Simulation summary

DFT-r2SCAN gives Ga$_6$AlN$_3$As$_4$ [Imm2] (sheared by +2.25% between the [010] and [001] axes) (remark: doubtful: the gap is so narrow that the bands may be crossed or inverted) a computed direct gap E$_g$,dir of 0.032 eV.